Calculated properties

Crystal  Space group  Case  Theory  Result
K2 Pb1 Pu1 Se4  P2/m  -  r2SCAN+rVV10 shifted to the HSE06 gap  calculated onset above band gap 0.34 eV; onset of direct absorption at 10 per μm 1.78 eV; direct absorption at 589 nm 6.9 per μm; efficiency of an ideal solar cell 0.5 μm thick by direct absorption 18.0 %
Cu1 Hf1 S3 Sn1  Pmma  recoil-free γ-ray resonance absorption by tin-119  r2SCAN+rVV10  isomer shift against CaSnO3 or SnO2 (Sn) 3.41 mm/s; quadrupole splitting (Sn) 2.24 mm/s; field gradient Vzz (Sn) -27.0 ×10²¹ V/m²; field gradient's asymmetry (Sn) 0.14
Ac1 Ce2 Cs3 Te6  C2/m  -  r2SCAN+rVV10  electrons per atom (filled shells, Cs 5p) 6.0; band centre from the valence band top (filled shells, Cs 5p) -9.00 eV; electrons per atom (filled shells, Ce 5d) 1.7; electrons per atom (filled shells, Ce 4f) 1.2; band centre from the valence band top (filled shells, Ce 4f) -0.14 eV; electrons per atom (filled shells, Ac 6d) 1.8
Ba2 Ca1 F14 Fe1 V2  C2/c  -  r2SCAN+U  energy above hull 0.0 meV/atom; density 4.46 g/cm³
Ba6 O17 Ti4 Y2  P63/mmc  -  r²SCAN  mean Bader charge (Ba) 1.59 e; mean Bader charge (Y) 2.21 e; mean Bader charge (Ti) 2.24 e; mean Bader charge (O) -1.35 e
Ca5Zn4Al  P4/mmm  -  r²SCAN  unscreened plasma energy of free electrons 5.72 eV; least unscreened plasma energy over polarisations 5.34 eV; lowest plasmon 11.61 eV; plasmonic quality −ε1/ε2 at 633 nm 0.20; sunlight absorbed by an opaque piece 32 %; daylight through a 10 nm film 35 %
C2 Hf4 In1 Mg1  P-6m2  -  r²SCAN  plasma frequency 4.09 eV; rms Fermi velocity 5.74 ×10⁵ m/s; resistivity times mean free path 18.1 ×10⁻¹⁶ Ω m²; lowest plasma frequency 1.59 eV; highest plasma frequency 4.88 eV; resistivity times mean free path along best axis 13.2 ×10⁻¹⁶ Ω m²
In4 Rh2 Sc3  P-6  -  r²SCAN  formation energy -0.73 eV per atom
AgBiSe2  Fdd2  -  r2SCAN+rVV10  bulk modulus 47 GPa
Pt2 Sr3 Zn9  Immm  -  r²SCAN  mean Bader charge (Sr) 1.34 e; mean Bader charge (Pt) -1.25 e; mean Bader charge (Zn) -0.17 e
F6 Mg1 Mo1 Na1  P-31c  -  r2SCAN+U  distance to the next valence band of its spin 0.00 eV; distance to the valence top of the other spin 2.89 eV
Al2 Mo3 Nb3  R32  -  r²SCAN  unscreened plasma energy of free electrons 2.94 eV; lowest plasmon 20.28 eV; sunlight absorbed by an opaque piece 38 %; daylight through a 10 nm film 17 %; width of hyperbolic range 0.00 eV; mean interband ε2 from 800 to 2500 nm 57
Cl1 O1 Pa1 Se1  R3m  -  r2SCAN shifted to the HSE06 gap+SOC  calculated onset above band gap 0.27 eV; onset of direct absorption at 10 per μm 2.32 eV; direct absorption at 589 nm 1.9 per μm; efficiency of an ideal solar cell 0.5 μm thick by direct absorption 17.3 %
Ta3VS6  P6322  -  r²SCAN  states at the Fermi level 0.059 per eV per atom
TiRhZn6  P-6m2  -  r²SCAN  states at the Fermi level per eV per atom of its element (Ti 3d) 1.43; states at the Fermi level per eV per atom of its element (Rh 4d) 0.60; states at the Fermi level per eV per atom of its element (Zn 3d) 0.010
Ag2 Sn1 Te2  Pm  -  r2SCAN+rVV10 shifted to the HSE06 gap  calculated onset above band gap 0.15 eV; onset of direct absorption at 10 per μm 1.46 eV; direct absorption at 589 nm 48 per μm; efficiency of an ideal solar cell 0.5 μm thick by direct absorption 18.0 %
Ge1 Ir1 Ni1 O6  P-31c  -  HSE06  sizes of the largest moments within atomic spheres (Ni) 1.72 μB; sizes of the largest moments within atomic spheres (Ir) 1.11 μB; sizes of the largest moments within atomic spheres (O) 0.17 μB
AmI2·2H2O  C2/c  -  r²SCAN  formation energy -1.26 eV per atom
Ba3 I8 Rb2  C2/m  -  r2SCAN+rVV10  calculated least direct gap 4.41 eV; calculated band gap with spin-orbit coupling 4.16 eV
LSO (Lu2SiO5)  -  -  r²SCAN  electrons per atom (filled shells, O 2p) 5.0; band centre from the valence band top (filled shells, O 2p) -2.41 eV
Cu1 Nd1 Si1  P63/mmc  -  r²SCAN  formation energy -0.68 eV per atom
half-Heusler YAuSn  F-43m  -  r2SCAN shifted to the HSE06 gap  direct absorption at 589 nm 52 per μm; efficiency of an ideal solar cell 0.5 μm thick by direct absorption 0.3 %
Ag6ZnAl5  C2/m  -  r²SCAN  volume 16.1 Å³ per atom
K3La2PrS6  C2/m  -  r2SCAN+rVV10  nearest neighbours (Pr–S) 2.88 Å; nearest neighbours (La–S) 2.90 Å; nearest neighbours (K–S) 3.21 Å